[r²SCAN+D3(BJ)] SiS2-type beryllium chloride, biaxially strained by +2% in the (100) plane: calculated band gap = 7.12 eV